DFT results

Task: estimate the PBEsol on HSE06 geometries result for Al-site B complexed with Al-site Zr in wurtzite aluminium nitride in P6$_{3}$mc (q = 0, S = 1/2, approximately C1 symmetry).
Answer: N↑ − N↓ summed over all Al atoms 0.22 electrons, N↑ − N↓ summed over all B atoms 0.02 electrons, N↑ − N↓ summed over all N atoms 0.26 electrons and N↑ − N↓ summed over all Zr atoms 0.49 electrons

Q: What does DD-PBE0 on HSE06 geometries give for interstitial Ir in α-Al2O3 in R-3c (charge 0, spin 1/2, about C1 symmetry) (remark: this charge is never the stable one)?
A: The N↑ − N↓ summed over all Al atoms is -0.02 electrons, the N↑ − N↓ summed over all Ir atoms is 0.77 electrons and the N↑ − N↓ summed over all O atoms is 0.24 electrons.